At the LDA level, Pd₂NiZn [#25] shows a density of states within about 0.2 eV of the Fermi level of 0.950 states/eV per atom, a mean Fermi velocity of 2.671 10⁵ m/s, a spin polarisation near the Fermi level of -24.64 % and a largest spin moment on one atom of 0.238 μB.